amorphous In-Zn oxide (In:Zn = 1:3), Zn atom (with a share of the trapped electrons; neighbours O at 1.92, 1.99 and 2.13 Å; nearest metal Zn at 2.39 Å; 1.83 Å from the defect) at an O vacancy with one H 3.9 Å away (charge -1; as H on metal; the missing O was bonded to 1 In and 3 Zn; the metals nearest to the vacant site are Zn at 1.5 Å, Zn at 1.7 Å, Zn at 1.8 Å, Zn at 2.6 Å and Zn at 2.9 Å) by LAK ΔSCF on r2SCAN geometries (remark: not checked against measurements; a learned potential made the glass; metals trap two of the electrons, and in HSE06 such forms are almost never as stable as charge +1; without the cell's charged background, about 0.2 eV higher per unit of positive charge) -> ΔEB(Zn 2p) with respect to the pristine-film Zn average 0.29 eV
orthorhombic ordered Mg₀.₅Zn₀.₅O in Pmc2₁, Pt replacing Zn (PtZn), an ordered alloy by r2SCAN with HSE06 band edges (remark: spin-orbit coupling matters here, and is left out; less sure for a partly filled d or f shell; a charge may not be stable; the host's gap may be too narrow) -> trap level Et − Ev (2-/-) 3.73 eV, trap depth Ec − Et (2-/-) 0.13 eV
amorphous phase of In-Ga-Zn-O with 2:1:1 cation stoichiometry, mean spectrum of 8 random O atoms, defect-free, quenched sample 6, 1 eV broadening, energy scale calibrated to ZnO's measured peak by LAK with a full core hole on r2SCAN geometries (remark: such values missed their lab check; a learned potential made the glass) -> onset energy of the oxygen K-edge NEXAFS spectrum at the 0.25 Mb level 531.81 eV, E_centroid (O K-edge XAS, 528–548 eV) 538.46 eV, oxygen K-edge absorption peak energy (1st of 2 peaks) 534.2 eV, absorption peak position E_peak at the O K edge (peak 2 of 2) 537.7 eV
amorphous In-Zn-O with In:Zn = 1:5, Zn atom (bonded to 4 O at 1.99 to 2.09 Å) (the lower in coupling of 2 such), defect-free, quenched sample 6 by LAK on r2SCAN geometries (remark: such values missed their lab check; a learned potential made the glass) -> electric quadrupole interaction constant C_Q(⁶⁷Zn) -20.0 MHz
Ba:HfO₂ in the antipolar Pbca phase, 6.25 cation% Ba, with compensating V_O on 3.12% of O sites, clamped to the polar phase's (001) plane at 0% biaxial strain, in its own lowest orientation, one quasi-random Hf30Ba2O62 cell by DFT (LDA) (remark: not checked against measurements) -> energy relative to the polar o-phase (Pca2_1) film -24.4 meV per formula unit
pre-reaction complex of the gas-phase protolysis PtF₆ + N₂H₄ → Pt(NH₂NH)F₅ + HF, triplet by PW6B95-D3(BJ)//ωB97X-D3(BJ) (remark: not checked against measurements; strong spin-orbit coupling is left out) -> enthalpy relative to the separated reactants at 298 K -330.4 kJ mol⁻¹
orthorhombic (Pca2_1) Hf₀.₅Zr₀.₅O₂(001) ferroelectric capacitor with Ta-terminated TaN(111) electrodes at zero bias, 8 cation planes thick, ordered alloy, rock-salt TaN strained to fit the film, abrupt single-domain model, polarization counted from cubic fluorite, with 1/2 O added and 1/2 H added for each outermost cation at its top interface, at the top electrode by RPBE on r2SCAN+rVV10 geometries (remark: the same calculation in r2SCAN+rVV10 missed its lab check; an electrode reconstructed; a band edge may be pinned at the Fermi level; includes any change in the interface's bonding) -> switching-induced shift of the electron injection barrier (P away from minus toward the electrode) -0.96 eV
amorphous In-Ga-Zn oxide (In:Ga:Zn = 2:3:1), Ga atom (bonded to 5 O; 3.75 Å from the defect) at interstitial H (charge -1; as H on metal; nearest metals Zn at 1.7 Å, Ga at 2.0 Å, In at 2.2 Å, In at 2.3 Å and Zn at 2.9 Å) by DFT-r2SCAN (remark: such values missed their lab check; a learned potential made the glass; usually not the lowest form at this charge) -> nuclear quadrupole coupling constant C_Q of ⁷¹Ga 10.7 MHz, asymmetry parameter η of the electric field gradient tensor 0.52